methylated amorphous SiO2 as a model for SiOCH, with 2.8 Si–CH3 nm⁻² and 1.4 OH nm⁻², reaction O-H* + SiH2I2 → O-SiH2I* + HI at a full inhibitor layer of (dimethylamino)trimethylsilane (bound by SiMe3(NMe2) + H* → SiC3H9* + C2H7N; 0.7 per nm²), 1.45 nm² cell, gas at 10 Pa; transition-state theory on optB88-vdW//r²SCAN+rVV10 (remark: not checked against measurements; one patch of a glass that a learned potential made; the slab may have a lower form; with estimated vibrations); Arrhenius activation energy for reaction from the adsorbed state (400 °C) 1.36 eV; log10 of the rate constant from the adsorbed state in s⁻¹ at 400 °C 1.9; log10(k_rev/s⁻¹) at 400 °C 3.5; decadic logarithm of the rate constant for release of the gaseous product from the surface in s⁻¹ at 400 °C 12.9; log10 γ (γ = reaction probability per collision) at 400 °C -10.7
amorphous Si3N4 with F and NH surface densities of 4.3 and 4.3 nm⁻², respectively, reaction aniline → NHPh* + H* (by N-H scission, opening one of the surface's Si-N bonds), 1.16 nm² cell, gas at 10 Pa; transition-state theory on rev-vdW-DF2//r²SCAN+rVV10 (remark: this method missed its lab check on sticking probabilities; its edge-sharing tetrahedra may be unusually reactive; one patch of a glass that a learned potential made; the slab has a lower form); Arrhenius activation energy for reaction from the adsorbed state (250 °C) 1.04 eV; log10 of the rate constant from the adsorbed state in s⁻¹ at 250 °C 2.8; log10(k_rev/s⁻¹) at 250 °C -0.3; log10 of forward reaction events per site per second at 250 °C, disregarding the reverse reaction -4.4